Computed values

With RPBE + transition-state theory with a kT/h prefactor, we obtain for a Si dangling bond with three Si back-bonds near the SiO₂/Si₀.₇₅Ge₀.₂₅(001) interface, the Si₀.₇₅Ge₀.₂₅ strained to Si (0.8 Å into the Si0.75Ge0.25 from interface 2, total charge 0, reaction: Si-F → bare Si + F in a nearby bond) (remark: one path at one site in one model; the bonds that change differ from those named; not checked against measurements) a log₁₀(k_f / s⁻¹) at 125 °C of -15.3 and a log₁₀(k_f / s⁻¹) at 400 °C of -3.5.